According to DFT (PBEsol), a neutral Si vacancy (site 1 of 2) in Mg4SnGeSi2N8 in P1 (32-atom cell) has a net μ_spin per cell of 2 μB and a maximum local spin moment of 0.552 μB.

At the DFT (LDA) level, Ge_As in InAs (25% Ge) (remark: doubtful) shows a net μ_spin per cell of 0.363 μB and a maximum local spin moment of 0.033 μB.

According to DFT (LDA), P substituting for S (next to 2 Zn) in MgCd2ZnS2O2 in Amm2 (1 in 8) (remark: doubtful: the moment doesn't fit the electron count, so bands are partly filled on this k-mesh) has a net μ_spin per cell of 0.801 μB and a maximum local spin moment of 0.346 μB.

At the DFT (LDA) level, Sb substituting for Se (next to 3 Cd and 1 Mg) in MgCdSe2 in P3m1 (1 in 18) (remark: doubtful: the moment doesn't fit the electron count, so bands are partly filled on this k-mesh) shows a net μ_spin per cell of 0.753 μB and a maximum local spin moment of 0.312 μB.